DFT results

[HSE06] K2CdSiSe4 (Pca2_1): theoretical minimum direct band gap = 3.02 eV
[HSE06] Mg3HgTe4 (I-42m): theoretical minimum direct band gap = 2.30 eV
[HSE06] Ba2LaAs2I (P-3m1): theoretical minimum direct band gap = 1.40 eV, crystal density = 5.14 g cm⁻³, energy above the convex hull of competing phases = 36 meV per atom
[r2SCAN+U] LaFeGe2O7 (P2_1/c): theoretical minimum direct band gap = 2.96 eV
[HSE06] LaBiTc2O10 (P1): theoretical minimum direct band gap = 3.22 eV, theoretical band-gap energy (incl. SOC) = 3.23 eV
[HSE06] LaY(BF4)6 (R-3): theoretical minimum direct band gap = 9.42 eV, theoretical band-gap energy (incl. SOC) = 9.38 eV
[HSE06] tetragonal ZrOS (P4/nmm): theoretical minimum direct band gap = 1.66 eV
[r2SCAN+U] LaCrTeO6 (P-31c): theoretical minimum direct band gap = 3.32 eV